YRu3P4 (P21/m) by r2SCAN+rVV10 => D_calc 7.19 g/cc, energy above the convex hull of competing phases 245 meV per atom, cohesive energy per atom 5.56 eV/atom, total DOS at the Fermi energy 0.42 per eV per atom
Zr3Sb2O10 (No. 2) by r2SCAN => D_calc 6.00 g/cc, energy above the convex hull of competing phases 38 meV per atom, cohesive energy per atom 6.18 eV/atom
HgIn2Te4 (No. 166) by optB86b-vdW => D_calc 6.28 g/cc, energy above the convex hull of competing phases 97 meV per atom, total DOS at the Fermi energy 0.13 per eV per atom; vs lab value: HgIn2Te4 (defect chalcopyrite, I-4): density 6.3 g/cm³ (structure assignment uncertain)
InGa2Ge3 (Cm) by r2SCAN => D_calc 5.72 g/cc, energy above the convex hull of competing phases 44 meV per atom, cohesive energy per atom 3.24 eV/atom, total DOS at the Fermi energy 0.20 per eV per atom